With LDA on r2SCAN+rVV10 geometries, we obtain for a shorted metal-ferroelectric-metal structure of Pca2_1 Hf0.5Zr0.5O2(001) with Ti-terminated TiN(111) as top and bottom electrodes (cation-ordered alloy, 8 cation planes thick, rocksalt TiN coherently strained to the film, sharp interfaces, no domain walls, P with respect to cubic fluorite, hydrogen excess of 1/2 per outermost cation at the upper interface, P toward that interface) (remark: not checked against measurements; the reference film became distorted at an interface; includes any change in the interface's reconstruction) an energy change from the stoichiometric interface (relative to H2 at 0 K, uncorrected) of -0.54 eV per H added. Calculations on the Ru/o-ZrO2/Ru stack in short circuit ((111)-oriented Pca2_1 film, (0001)-oriented metal) (6 cation planes thick, hcp Ru strained to fit the film, abrupt single-domain model, polarization counted from cubic fluorite, with 1/2 H added for each outermost cation at its top interface, polarized toward the top interface) with RPBE on r2SCAN+rVV10 geometries (remark: not checked against measurements; includes any change in the interface's reconstruction) yield an energy change from the stoichiometric interface (relative to H2 at 0 K, uncorrected) of -0.30 eV per H added.